Crystal & Symmetry & Case & Method & Remark & Result \\
\hline
CsLiSO4 & P63 & neutral O vacancy (5-fold site), 28-atom cell, from the pure elements & PBEsol & doubtful: it includes the strain energy of another functional's geometry & E$_f$ 3.30 eV \\
AgPd3 & Pm-3m & - & PBE & - & polycrystalline transverse sound velocity 1.998 km s⁻¹; elastic Debye temperature θ$_D$ 266.6 K \\
TiVGe2Si2 & F222 & (110) surface, 4.2 Å film & PBE & - & mean nearest-neighbour distance 2.529 Å; film thickness measured between the outermost atomic centers 3.017 Å; minimum interatomic distance 2.475 Å \\
monoclinic NiPdSi$_2$ & P2$_1$, No. 4 & (100) facet, 4.5 Å thick film & PBEsol & - & WF 4.89 eV \\
Sn2Ge3Si7 & P3m1 & P substituting for Si (site 6 of 7), 14.3% P & PBEsol & - & density of states within about 0.4 eV of the Fermi energy 0.189 states/eV per atom \\
tetragonal InSc$_2$Y$_2$N$_5$ & I4/mmm, No. 139 & - & PET-MAD-S 1.6 (machine-learned potential) & - & elastic stiffness constant C$_{44}$ 124.2 GPa; VRH Poisson's ratio 0.203; longitudinal sound speed in the polycrystalline material 7.556 km s⁻¹; polycrystalline transverse sound velocity 4.614 km s⁻¹; elastic Debye temperature θ$_D$ 644.6 K \\
rhombohedral GeSi$_5$N$_8$ & R-3m, No. 166 & neutral nitrogen monovacancy ($\mathrm{V_{N}}$) (next to 4 Si), 28-atom host supercell, chemical potentials taken from the elemental phases & PBE & - & E$_f$ 4.91 eV \\
trigonal Sn$_3$CuAu$_2$ & P-3m1, No. 164 & - & r²SCAN & - & density of states within about 0.4 eV of the Fermi energy 0.324 states/eV per atom \\